Crystal; Symmetry; Case; measured; Theory; Result
Y3IrPdAgIn3; P3, No. 143; -; -; DFT (r2SCAN); "a 7.800 Å; cell length c 3.764 Å"
Pt7Cu; Fm-3m, No. 225; Zr incorporated on the Cu sublattice (Zr_Cu), site fraction 1/4; -; DFT (r2SCAN); "a 7.845 Å; mean distance between the dopant and its 12 nearest neighbours 2.804 Å; ΔV/V (per-atom volumes) 1.534 %"
wurtzite zinc monosulfide; P6_3mc, No. 186; Ca incorporated on the Zn sublattice (Ca_Zn), site fraction 1/18; -; DFT (r2SCAN); "a 3.844 Å; cell length c 6.291 Å; mean distance between the dopant and its 4 nearest neighbours 2.628 Å; ΔV/V (per-atom volumes) 2.722 %"
Y2Pd6P3; P31m, No. 157; Hf incorporated on the Y sublattice (Hf_Y), site fraction 1/6; -; DFT (r2SCAN); "a 7.216 Å; cell length c 4.115 Å; mean distance between the dopant and its 15 nearest neighbours 3.078 Å; ΔV/V (per-atom volumes) -1.003 %"
fergusonite lanthanum orthoniobate; C2/c, No. 15; Al incorporated on the Nb sublattice (Al_Nb), site fraction 1/4; -; DFT (r2SCAN); "a 7.404 Å; lattice constant b 11.58 Å; cell length c 5.242 Å; mean distance between the dopant and its 4 nearest neighbours 1.788 Å; ΔV/V (per-atom volumes) -0.626 %"
ZrNbB2; C2, No. 5; Ga incorporated on the B sublattice (Ga_B) (9-fold site), site fraction 1/14; -; DFT (r2SCAN); "a 3.447 Å; lattice constant b 9.203 Å; cell length c 3.235 Å; mean distance between the dopant and its 2 nearest neighbours 2.131 Å; ΔV/V (per-atom volumes) 2.975 %"
Ga3Al3As4Sb2; P3m1, No. 156; -; -; DFT (PBEsol); "a 4.121 Å; cell length c 20.25 Å"
purple plague (AuAl2); Fm-3m; Sn substituting for Au, 7.69% Sn; -; DFT (r2SCAN); "a 6.039 Å; mean distance between the dopant and its 8 nearest neighbours 2.790 Å; ΔV/V (per-atom volumes) 1.429 %"
TiSn2S2Se4; P-3m1, No. 164; P incorporated on the Se sublattice (P_Se) (next to 3 Ti), site fraction 1/16; -; r2SCAN+D3(BJ); "a 3.686 Å; cell length c 18.06 Å; mean distance between the dopant and its 3 nearest neighbours 2.442 Å; ΔV/V (per-atom volumes) -1.060 %"
orthorhombic perovskite lanthanum gallium oxide; -; Al incorporated on the Ga sublattice (Al_Ga), site fraction 1/8; -; DFT (r2SCAN); "a 5.479 Å; lattice constant b 7.751 Å; cell length c 5.510 Å; mean distance between the dopant and its 6 nearest neighbours 1.922 Å; ΔV/V (per-atom volumes) -1.050 %"
L12 PdCu3; Pm-3m, No. 221; As incorporated on the Cu sublattice (As_Cu), site fraction 1/24; -; DFT (r2SCAN); "a 3.684 Å; mean distance between the dopant and its 12 nearest neighbours 2.637 Å; ΔV/V (per-atom volumes) 0.963 %"
CsRbCd2Sb2; P4mm, No. 99; Li incorporated on the Cd sublattice (Li_Cd), site fraction 1/8; -; DFT (r2SCAN); "a 4.917 Å; cell length c 8.922 Å; mean distance between the dopant and its 4 nearest neighbours 2.993 Å; ΔV/V (per-atom volumes) -0.652 %"
D0c Pt3Al; -; As incorporated on the Al sublattice (As_Al), site fraction 1/8; -; DFT (PBEsol); "a 5.465 Å; cell length c 7.851 Å; mean distance between the dopant and its 12 nearest neighbours 2.769 Å; ΔV/V (per-atom volumes) 0.682 %"
Ge3Se2Te; P3m1, No. 156; Br incorporated on the Se sublattice (Br_Se) (site 1 of 2), site fraction 1/8; -; r2SCAN+rVV10; "a 4.031 Å; cell length c 10.60 Å; mean distance between the dopant and its 3 nearest neighbours 2.886 Å; ΔV/V (per-atom volumes) 1.839 %"
InGaTe3; P21/c; -; -; hybrid DFT (HSE06); "a 7.495 Å; lattice constant b 8.256 Å; cell length c 13.44 Å; density 5.388 g/cm³; ⟨dNN⟩ 2.660 Å; conventional unit-cell parameter β 122.8 °"
BaLa2O4; Fd-3m, No. 227; Hf incorporated on the La sublattice (Hf_La), site fraction 1/8; -; DFT (PBEsol); "a 10.29 Å; mean distance between the dopant and its 6 nearest neighbours 2.125 Å; ΔV/V (per-atom volumes) -3.170 %"
CaZn4Al2; I4/mmm, No. 139; -; -; DFT (r2SCAN); "a 6.774 Å; cell length c 5.192 Å"
SrLaAsS; R3m, No. 160; -; -; hybrid DFT (HSE06); "a 4.343 Å; cell length c 21.20 Å; density 4.798 g/cm³; ⟨dNN⟩ 3.032 Å; min. internuclear distance 2.986 Å"
ZrCoZnIn; F-43m; -; -; DFT (r2SCAN); a 6.367 Å
TiNb4WC4; P-1, No. 2; Hf incorporated on the Ti sublattice (Hf_Ti), site fraction 1/4; -; DFT (r2SCAN); "a 3.136 Å; lattice constant b 5.432 Å; cell length c 7.627 Å; mean distance between the dopant and its 6 nearest neighbours 2.256 Å; ΔV/V (per-atom volumes) 0.925 %"
La3RhAl3Ge2; P31m, No. 157; -; -; DFT (r2SCAN); "a 7.297 Å; cell length c 4.404 Å"
graphite (C); P63/mmc; -; a = 2.461, c = 6.707 Å (graphite (A9)); rev-vdW-DF2; "a 2.466 Å; cell length c 6.615 Å"
SrSiV2O8; P-3; -; -; DFT (PBEsol); "a 5.295 Å; cell length c 6.571 Å; density 3.596 g/cm³; ⟨dNN⟩ 1.779 Å; mean V–neighbor distance (4 nearest neighbors) 1.707 Å"
In5Ga2P2As5; Imm2, No. 44; -; -; DFT (PBEsol); "a 4.173 Å; lattice constant b 29.18 Å; cell length c 5.907 Å"